Computed values

HSE06 (partly with r2SCAN force constants) + T-matrix and Boltzmann transport predicts that La on Si's site in 4H-SiC (space group P63mc) (4H polytype, quasi-cubic (k) Si site, neutral, 1 unpaired electron, 1e20 defects/cm³, averaged over directions) (remark: the same calculation in r2SCAN missed its lab check; leaves out scattering by the defect's spin or reorientation; from a small supercell, whose images affect the defect strongly; the force constants are rough) has a reduction of the lattice thermal conductivity at 300 K of 74 % and an added thermal resistivity at 300 K of 6.2 m K/kW.
r2SCAN + T-matrix and Boltzmann transport predicts that iridium replacing germanium (Ir_Ge) in zinc-blende Ge0.5Si0.5 (space group F-43m) (ordered cell, neutral defect with 1 unpaired spin, defect density 1e20 cm⁻³) (remark: this method missed its lab check; leaves out scattering by the defect's spin or reorientation; the real, disordered material conducts heat much less well) has a reduction of the lattice thermal conductivity at 300 K of 76 % and an added thermal resistivity at 300 K of 24 m K/kW.
PBEsol (partly with r2SCAN force constants) + T-matrix and Boltzmann transport gives B on In's site in bixbyite In2O3 (space group Ia-3) (C2-symmetric In site, charge +2, B relaxed off the site, no free-carrier scattering, 1e20 defects/cm³) (remark: the same calculation in r2SCAN missed its lab check on dopants that give free carriers; the defect's scattering is probably a little low) a reduction of the lattice thermal conductivity at 300 K of 28 % and an added thermal resistivity at 300 K of 30 m K/kW.
r2SCAN + T-matrix and Boltzmann transport predicts that iron in an interstitial position (Fe_i) in monoclinic hafnia (q = +2, S = 2/2, n_def = 1×10²⁰ cm⁻³, without phonon–carrier scattering, orientational average) (remark: this method missed its lab check on dopants that give free carriers; the defect's scattering is probably a little low; leaves out scattering by the defect's spin or reorientation; the host's anharmonic force constants fit less well than usual) has a reduction of the lattice thermal conductivity at 300 K of 16 % and an added thermal resistivity at 300 K of 14 m K/kW.
r2SCAN + T-matrix and Boltzmann transport gives interstitial Au in beta-Si3N4 (space group P63/m) (charge +1, no free-carrier scattering, 1e20 defects/cm³, averaged over directions) (remark: this method missed its lab check on dopants that give free carriers; the defect's scattering is probably a little low; this method makes the pure crystal's conductivity far too high; a defect's relative effect may be much too large) a reduction of the lattice thermal conductivity at 300 K of 43 %.
PBEsol (partly with r2SCAN force constants) + T-matrix and Boltzmann transport predicts that a substitutional cobalt dopant (Co_Ge) in germanium (neutral charge state, 1 unpaired electron, defect concentration 1 × 10²⁰ cm⁻³) (remark: the same calculation in r2SCAN missed its lab check; leaves out scattering by the defect's spin or reorientation; from a small supercell, whose images affect the defect strongly; the host's gap nearly or wholly closes in this functional; sensitive to a small gap between the defect's levels) has a reduction of the lattice thermal conductivity at 300 K of 41 % and an added thermal resistivity at 300 K of 14 m K/kW.
PBEsol (partly with r2SCAN force constants) + T-matrix and Boltzmann transport gives sodium replacing aluminum (Na_Al) in aluminum antimonide (1×10²⁰ cm⁻³ of defects in the -2 charge state, neglecting phonon-carrier scattering) (remark: the same calculation in r2SCAN missed its lab check on dopants that give free carriers; the defect's scattering is probably a little low; rough, as an atom is too loosely held to be harmonic) a reduction of the lattice thermal conductivity at 300 K of 70 % and an added thermal resistivity at 300 K of 57 m K/kW.
HSE06 (partly with r2SCAN force constants) + T-matrix and Boltzmann transport gives chromium replacing aluminum (Cr_Al) in aluminum nitride (q = -1, S = 4/2, n_def = 1×10²⁰ cm⁻³, without phonon–carrier scattering, orientational average) (remark: the same calculation in r2SCAN missed its lab check on dopants that give free carriers; the defect's scattering is probably a little low; leaves out scattering by the defect's spin or reorientation) a reduction of the lattice thermal conductivity at 300 K of 59 % and an added thermal resistivity at 300 K of 4.2 m K/kW.
PBEsol (partly with r2SCAN force constants) + T-matrix and Boltzmann transport gives titanium replacing indium (Ti_In) in indium nitride (charge state +1, free-carrier scattering neglected, defect concentration 1 × 10²⁰ cm⁻³, directionally averaged) (remark: the same calculation in r2SCAN missed its lab check on dopants that give free carriers; the defect's scattering is probably a little low; from a small supercell, whose images affect the defect strongly; the host's gap nearly or wholly closes in this functional) a reduction of the lattice thermal conductivity at 300 K of 42 % and an added thermal resistivity at 300 K of 6.5 m K/kW.
PBEsol (partly with r2SCAN force constants) + T-matrix and Boltzmann transport predicts that aluminum in an interstitial position (Al_i) in silicon (net charge +2, 1 unpaired e⁻, 1E20 defects/cc, free-carrier scattering omitted) (remark: the same calculation in r2SCAN missed its lab check on dopants that give free carriers; leaves out scattering by the defect's spin or reorientation) has a reduction of the lattice thermal conductivity at 300 K of 30 % and an added thermal resistivity at 300 K of 3.2 m K/kW.
r2SCAN + T-matrix and Boltzmann transport gives interstitial Mg in C (space group Fd-3m) (charge -2, no free-carrier scattering, 1e20 defects/cm³) (remark: this method missed its lab check on dopants that give free carriers) a reduction of the lattice thermal conductivity at 300 K of 81 % and an added thermal resistivity at 300 K of 1.8 m K/kW.